DFT results

With HISS, we obtain for P_Si (site 4 of 5) in rhombohedral Mo2Si5C7 in R3m, #160 (5% P doping) a DOS near E_F (about ±0.4 eV) of 0.171 states/eV per atom.

With MS0, we obtain for As_O (site 2 of 2) in paramelaconite (Cu4O3) (16.7% As doping) a DOS near E_F (about ±0.4 eV) of 0.260 states/eV per atom, a spin polarization around the Fermi energy of -30.39 %, a net magnetic moment of the simulation cell (spin only) of 1.286 μB and a maximum local spin moment of 0.591 μB.